DFT results

DFT (r2SCAN) run on amorphous indium-zinc oxide (2:1 In:Zn), Zn atom (bonded to 4 O; 3.20 Å from the defect) at interstitial H (charge -1; as a hydroxyl; nearest metals In at 2.6 Å, In at 2.8 Å, In at 2.8 Å, In at 2.8 Å and In at 3.2 Å) (remark: such values missed their lab check; a learned potential made the glass; it may ionize in a larger cell; metals trap two of the electrons, and in HSE06 such forms are almost never as stable as charge +1; includes a lasting rearrangement of the glass) finished: ⁶⁷Zn quadrupole coupling constant (C_Q) = -15.2 MHz, asymmetry ηQ of the quadrupole coupling tensor = 0.26
LAK on r²SCAN geometries run on amorphous gallium-zinc oxide (1:1 Ga:Zn), Zn atom (with a share of the trapped electrons; neighbours O at 1.91 and 1.97 Å; nearest metal Ga at 2.41 Å; 2.61 Å from the defect) at interstitial H (charge -1; as a hydroxyl; nearest metals Zn at 2.4 Å, Ga at 2.5 Å, Ga at 2.6 Å, Zn at 2.6 Å and Ga at 2.9 Å) (remark: such values missed their lab check; a learned potential made the glass; metals trap two of the electrons) finished: ⁶⁷Zn quadrupole coupling constant (C_Q) = 45.1 MHz, asymmetry ηQ of the quadrupole coupling tensor = 0.40
LAK on r²SCAN geometries run on amorphous phase of In-Ga-Zn-O with 10:1:1 cation stoichiometry, Zn atom (bonded to 4 O; 3.66 Å from the defect) at an O vacancy holding one H (charge -1; as H on metal; the missing O was bonded to 3 In and 1 Zn; nearest metals In at 2.1 Å, In at 2.1 Å, Zn at 2.2 Å, In at 2.6 Å and Zn at 3.7 Å) (remark: such values missed their lab check; a learned potential made the glass; it may ionize in a larger cell; metals trap two of the electrons, and in HSE06 such forms are almost never as stable as charge +1) finished: ⁶⁷Zn quadrupole coupling constant (C_Q) = 21.4 MHz
HSE06 on r²SCAN geometries run on amorphous In-Ga-Zn oxide (In:Ga:Zn = 2:1:3), Zn atom (bonded to 5 O at 1.93 to 2.31 Å), defect-free, quenched sample 3 (remark: such values missed their lab check; a learned potential made the glass; the sign means little, as η is near 1) finished: ⁶⁷Zn quadrupole coupling constant (C_Q) = -24.6 MHz
HSE06 on r²SCAN geometries run on amorphous gallium-zinc oxide (2:1 Ga:Zn), Zn atom (bonded to 6 O at 1.96 to 2.47 Å), defect-free quenched configuration #5 (remark: such values missed their lab check; a learned potential made the glass) finished: ⁶⁷Zn quadrupole coupling constant (C_Q) = -23.4 MHz
HSE06 on r²SCAN geometries run on amorphous gallium-zinc oxide (1:2 Ga:Zn), Zn atom (bonded to 5 O; to 4 O without the defect; 3.82 Å from the defect) at interstitial H (charge -1; as H on metal; nearest metals Ga at 1.6 Å, Zn at 1.7 Å, Zn at 2.8 Å, Ga at 3.1 Å and Zn at 3.4 Å) (remark: such values missed their lab check; a learned potential made the glass; usually not the lowest form at this charge; includes a lasting rearrangement of the glass) finished: ⁶⁷Zn quadrupole coupling constant (C_Q) = 18.3 MHz
LAK on r²SCAN geometries run on amorphous indium-zinc oxide (1:5 In:Zn), Zn atom (bonded to 4 O; 2.41 Å from the defect) at interstitial H (charge -1; as a hydroxyl; nearest metals Zn at 2.4 Å, Zn at 2.4 Å, Zn at 2.6 Å, Zn at 2.8 Å and In at 2.9 Å) (remark: such values missed their lab check; a learned potential made the glass; it may ionize in a larger cell; metals trap two of the electrons, and in HSE06 such forms are almost never as stable as charge +1) finished: ⁶⁷Zn quadrupole coupling constant (C_Q) = -19.2 MHz
LAK on r²SCAN geometries run on amorphous phase of In-Ga-Zn-O with 3:1:1 cation stoichiometry, Zn atom (bonded to 4 O; 3.77 Å from the defect) at an O vacancy holding one H (charge +1; as H on metal; the missing O was bonded to 2 In and 1 Ga; nearest metals Ga at 1.8 Å, In at 2.1 Å, In at 2.6 Å, In at 3.2 Å and In at 3.7 Å) (remark: such values missed their lab check; a learned potential made the glass) finished: ⁶⁷Zn quadrupole coupling constant (C_Q) = 32.8 MHz
HSE06 on r²SCAN geometries run on amorphous In-Ga-Zn oxide (In:Ga:Zn = 2:1:1), Zn atom (with a share of the trapped electrons; neighbours O at 1.96 and 1.98 Å; H at 2.00 Å; nearest metal Ga at 2.47 Å; 1.53 Å from the defect) at an O vacancy holding one H (charge -1; as H on metal; the missing O was bonded to 1 In, 1 Ga and 1 Zn; nearest metals Zn at 1.5 Å, Ga at 1.8 Å, In at 2.0 Å, Ga at 2.7 Å and Zn at 3.5 Å) (remark: such values missed their lab check; a learned potential made the glass; the structure isn't a minimum in HSE06; it may ionize in a larger cell; metals trap two of the electrons, and in HSE06 such forms are almost never as stable as charge +1) finished: ⁶⁷Zn quadrupole coupling constant (C_Q) = 43.3 MHz, asymmetry ηQ of the quadrupole coupling tensor = 0.39
DFT (r2SCAN) run on amorphous phase of In-Ga-Zn-O with 3:2:1 cation stoichiometry, Zn atom (bonded to 5 O; 3.97 Å from the defect) at interstitial H (charge +1; as a hydroxyl; nearest metals Ga at 2.4 Å, Zn at 2.7 Å, In at 2.7 Å, Ga at 2.8 Å and In at 3.2 Å) (remark: such values missed their lab check; a learned potential made the glass) finished: ⁶⁷Zn quadrupole coupling constant (C_Q) = -14.4 MHz, asymmetry ηQ of the quadrupole coupling tensor = 0.71
HSE06 on r²SCAN geometries run on amorphous phase of In-Ga-Zn-O with 2:3:1 cation stoichiometry, Zn atom (bonded to 4 O at 1.95 to 1.99 Å), defect-free quenched configuration #5 (remark: such values missed their lab check; a learned potential made the glass) finished: ⁶⁷Zn quadrupole coupling constant (C_Q) = 20.6 MHz
LAK on r²SCAN geometries run on melt-quenched amorphous InGaZnO₄ (quench rate 3 K/ps), Zn atom (bonded to 4 O; 3.46 Å from the defect) at interstitial H (charge -1; as H on metal; nearest metals Ga at 1.8 Å, In at 1.9 Å, Ga at 2.6 Å, In at 2.8 Å and Zn at 3.5 Å) (remark: such values missed their lab check; a learned potential made the glass; usually not the lowest form at this charge; includes a lasting rearrangement of the glass) finished: ⁶⁷Zn quadrupole coupling constant (C_Q) = -17.5 MHz
HSE06 on r²SCAN geometries run on amorphous indium-zinc oxide (1:3 In:Zn), Zn atom (bonded to 4 O; 3.15 Å from the defect) at two interstitial H from a split H2 (charge 0; as one H on metal and a hydroxyl; the metals nearest to either H are Zn at 1.6 Å, Zn at 1.7 Å, Zn at 2.5 Å, Zn at 2.5 Å and In at 2.7 Å) (remark: such values missed their lab check; a learned potential made the glass; includes a lasting rearrangement of the glass) finished: ⁶⁷Zn quadrupole coupling constant (C_Q) = -12.8 MHz
DFT (r2SCAN) run on amorphous In-Zn oxide (In:Zn = 5:1), Zn atom (bonded to 4 O; 3.82 Å from the defect) at interstitial H (charge -1; as H on metal; nearest metals Zn at 1.7 Å, In at 1.9 Å, In at 2.3 Å, In at 3.1 Å and In at 3.4 Å) (remark: such values missed their lab check; a learned potential made the glass; usually not the lowest form at this charge) finished: ⁶⁷Zn quadrupole coupling constant (C_Q) = 20.7 MHz, asymmetry ηQ of the quadrupole coupling tensor = 0.43
LAK on r²SCAN geometries run on amorphous phase of In-Ga-Zn-O with 1:3:6 cation stoichiometry, Zn atom (bonded to 4 O; 2.20 Å from the defect) at interstitial H (charge -1; as a hydroxyl; nearest metals Zn at 2.2 Å, Zn at 2.4 Å, Ga at 2.4 Å, Zn at 2.7 Å and Zn at 2.8 Å) (remark: such values missed their lab check; a learned potential made the glass; metals trap two of the electrons, and in HSE06 such forms are almost never as stable as charge +1; includes a lasting rearrangement of the glass; the sign means little, as η is near 1) finished: ⁶⁷Zn quadrupole coupling constant (C_Q) = -18.0 MHz
DFT (r2SCAN) run on amorphous phase of In-Ga-Zn-O with 1:1:2 cation stoichiometry, Zn atom (bonded to 4 O; 3.54 Å from the defect) at an O vacancy (charge 0; the missing O was bonded to 1 In and 2 Zn; nearest metals Zn at 1.9 Å, Zn at 2.0 Å, Ga at 2.7 Å, In at 2.7 Å and Zn at 3.5 Å) (remark: such values missed their lab check; a learned potential made the glass) finished: ⁶⁷Zn quadrupole coupling constant (C_Q) = 41.8 MHz, asymmetry ηQ of the quadrupole coupling tensor = 0.20
HSE06 on r²SCAN geometries run on amorphous phase of In-Ga-Zn-O with 1:2:1 cation stoichiometry, Zn atom (bonded to 3 O at 1.84 to 1.96 Å), defect-free quenched configuration #8 (remark: such values missed their lab check; a learned potential made the glass) finished: ⁶⁷Zn quadrupole coupling constant (C_Q) = 54.6 MHz
DFT (r2SCAN) run on amorphous In-Ga-Zn oxide (In:Ga:Zn = 1:4:1), Zn atom (bonded to 5 O; 2.66 Å from the defect) at an O vacancy holding two H (charge +2; as one H on metal and a hydroxyl; the missing O was bonded to 3 Ga and 1 Zn; nearest metals Ga at 1.8 Å, Ga at 2.0 Å, Ga at 2.4 Å, Zn at 2.7 Å and Ga at 3.5 Å) (remark: such values missed their lab check; a learned potential made the glass) finished: ⁶⁷Zn quadrupole coupling constant (C_Q) = -28.7 MHz, asymmetry ηQ of the quadrupole coupling tensor = 0.67
HSE06 on r²SCAN geometries run on amorphous indium-zinc oxide (1:2 In:Zn), Zn atom (bonded to 5 O; 2.62 Å from the defect) at interstitial H (charge +1; as a hydroxyl; nearest metals Zn at 2.5 Å, In at 2.6 Å, Zn at 2.6 Å, Zn at 2.6 Å and In at 3.0 Å) (remark: such values missed their lab check; a learned potential made the glass; includes a lasting rearrangement of the glass) finished: ⁶⁷Zn quadrupole coupling constant (C_Q) = 16.6 MHz
HSE06 on r²SCAN geometries run on amorphous gallium-zinc oxide (1:5 Ga:Zn), Zn atom (bonded to 4 O; 2.48 Å from the defect) at interstitial H (charge +1; as a hydroxyl; nearest metals Zn at 2.5 Å, Zn at 2.5 Å, Zn at 2.6 Å, Zn at 2.8 Å and Zn at 2.9 Å) (remark: such values missed their lab check; a learned potential made the glass; includes a lasting rearrangement of the glass; the sign means little, as η is near 1) finished: ⁶⁷Zn quadrupole coupling constant (C_Q) = -15.0 MHz
LAK on r²SCAN geometries run on amorphous In-Ga-Zn oxide (In:Ga:Zn = 1:1:4), Zn atom (bonded to 4 O and 1 H; to 4 O without the defect; 1.70 Å from the defect) at an O vacancy with one H 4.2 Å away (charge -1; as H on metal; the missing O was bonded to 4 Zn; the metals nearest to the vacant site are Zn at 1.5 Å, Zn at 1.7 Å, In at 2.1 Å, Zn at 2.7 Å and Zn at 3.3 Å) (remark: such values missed their lab check; a learned potential made the glass; it may ionize in a larger cell; metals trap two of the electrons, and in HSE06 such forms are almost never as stable as charge +1) finished: ⁶⁷Zn quadrupole coupling constant (C_Q) = 8.7 MHz
DFT (r2SCAN) run on amorphous phase of In-Ga-Zn-O with 3:1:2 cation stoichiometry, Zn atom (bonded to 4 O; 3.46 Å from the defect) at interstitial H (charge -1; as a hydroxyl; nearest metals Ga at 2.3 Å, Zn at 2.5 Å, In at 2.6 Å, In at 2.8 Å and Zn at 2.8 Å) (remark: such values missed their lab check; a learned potential made the glass; it may ionize in a larger cell; metals trap two of the electrons, and in HSE06 such forms are almost never as stable as charge +1) finished: ⁶⁷Zn quadrupole coupling constant (C_Q) = 12.4 MHz, asymmetry ηQ of the quadrupole coupling tensor = 0.71
DFT (r2SCAN) run on amorphous In-Ga-Zn oxide (In:Ga:Zn = 5:1:6), Zn atom (bonded to 4 O; 2.44 Å from the defect) at interstitial H (charge +1; as a hydroxyl; nearest metals Zn at 2.4 Å, Zn at 2.4 Å, In at 2.6 Å, Ga at 2.7 Å and In at 2.9 Å) (remark: such values missed their lab check; a learned potential made the glass) finished: ⁶⁷Zn quadrupole coupling constant (C_Q) = 19.2 MHz, asymmetry ηQ of the quadrupole coupling tensor = 0.75
DFT (r2SCAN) run on amorphous indium-zinc oxide (1:1 In:Zn), Zn atom (bonded to 4 O at 1.93 to 2.00 Å), defect-free quenched configuration #6 (remark: such values missed their lab check; a learned potential made the glass) finished: ⁶⁷Zn quadrupole coupling constant (C_Q) = 20.7 MHz, asymmetry ηQ of the quadrupole coupling tensor = 0.43